Computed values

Crystal  Space group  System  Theory  Energy difference ΔE with respect to the unstrained lattice [meV/atom]  ⟨σ∥⟩ (tension positive) [GPa]
AlRhRuTi  F4̄3m, #216  -2.4% equibiaxial strain in (110)  PET-MAD-S 1.6 (machine-learned potential)  20.20  -10.16